DFT results

- Be10P2Se7 (I-4m2): r²SCAN+rVV10 calculated Kane energy EP of the lowest direct interband transition 1.17 eV
- Sr3B2Se6 (R-3c): r²SCAN+rVV10 calculated Kane energy EP of the lowest direct interband transition 0.00 eV